Computed values

PBE run on face-centered cubic Pd (001) surface, 5.9 Å thick film finished: average DOS within approximately ±0.2 eV of the Fermi level = 2.375 states/eV per atom